{"formula": "Y2La3Mg", "sg": "P4/mmm", "case": "+1.5% uniaxial strain along [110]", "xc": "OFR2", "density of states within about 0.2 eV of the Fermi level [states/eV per atom]": 1.466, "energy relative to the unstrained cell [meV/atom]": 0.505, "uniaxial stress, positive in tension [GPa]": 0.317}
{"formula": "ZnCoTi", "sg": "Cmcm", "xc": "HSE06", "lowest optical phonon at the zone centre (negative if imaginary) [cm⁻¹]": 106.8}